1. Y$_3$PdIn$_5$ in #157, neutral In vacancy defect (12-fold site), 27-atom cell: mBEEF near-Fermi-level density of states (DOS, window half-width ≈ 0.4 eV) 0.380 states/eV per atom